Computed values

formula, space group, theory, longitudinal wave velocity of the polycrystalline aggregate [km/s], transverse sound velocity v_t of the polycrystalline aggregate [km/s], θ_D from elastic constants [K], expt.
In3La, "Pm-3m, no. 221", rev-vdW-DF2, 3.510, 1.974, 217.1, "Debye temperature = 168.5 K (calorimetric, from lattice specific heat above 20 K)"
Au, -, SevenNet-0 (machine-learned potential), 2.840, 0.665, 86.06, "longitudinal speed of sound = 3.24 km/s (approximate), transverse speed of sound = 1.225 km/s (cubic, 0 K), Debye temperature = 164 K (calorimetric)"